* amorphous InGaZnO4, O atom (bonded to 2 In, 1 Ga and 1 Zn; 3.33 Å from the defect) at interstitial H (charge -1; as H on metal; nearest metals Zn at 1.6 Å, Zn at 1.8 Å, In at 2.7 Å, In at 2.7 Å and Zn at 3.2 Å): LAK on r2SCAN geometries (remark: such values missed their lab check; a learned potential made the glass; usually not the lowest form at this charge; includes a lasting rearrangement of the glass) nuclear quadrupole coupling constant C_Q of ¹⁷O 1.89 MHz